Simulation summary

Calculations on Sc3AlN in Pm-3m with HSE06 hybrid DFT yield a mean density of states in a window of roughly ±0.2 eV centred on E$_{F}$ of 0.374 states/eV per atom.

With evGW0@r2SCAN, we obtain for ordered WSe$_{1.5}$Te$_{0.5}$ in P3m1, trigonal ((0001) in-plane biaxial strain of -3%) a calculated E$_{g}$ of 1.40 eV.

Calculations on ordered In$_{0.5}$Ga$_{0.5}$Te$_{0.5}$S$_{2.5}$ in P1, triclinic with PET-MAD-S 1.6 (machine-learned potential) yield a lowest zone-centre optic mode frequency (negative when imaginary) of 52.94 cm^-1.

With PBEsol+D3(BJ), we obtain for MgGeAsP in I2$_{1}$2$_{1}$2$_{1}$, orthorhombic a hole effective mass (harmonic mean over directions) of 0.218 m_0, a polycrystalline shear modulus in the Voigt-Reuss-Hill approximation of 26.53 GPa, an aggregate Young's modulus Y (VRH) of 70.28 GPa, an ω$_{max}$(Γ) of the simulation cell of 381.2 cm^-1, a ν$_{VRH}$ of 0.324 and a longitudinal wave speed c$_{L}$ in a polycrystal of 5.240 km s⁻¹.

Calculations on yttrium sesquiselenide in R-3c, rhombohedral with r2SCAN meta-GGA yield a hole effective mass (harmonic mean over directions) of 0.504 m_0.

Calculations on Mg6SO3Se2 in P1 (at 6 GPa) with GW (G₀W₀@HSE06) yield a calculated E$_{g}$ of 4.99 eV.

Calculations on LaCuGa$_{2}$Al in Imm2, orthorhombic with r2SCAN meta-GGA yield an atomic volume of 19.1 A^3/atom.

Calculations on Hf$_{2}$PdSb$_{3}$ in P-4m2, tetragonal with r2SCAN meta-GGA yield a crystallographic density D$_{x}$ of 10.37 g/cm3, an average nearest-neighbor distance ⟨d$_{NN}$⟩ of 2.900 Å, a cell parameter a of 3.939 Å, a c-axis lattice parameter of 8.557 Å and an avg. NN distance at the Pd site (8 neighbors) of 2.885 Å.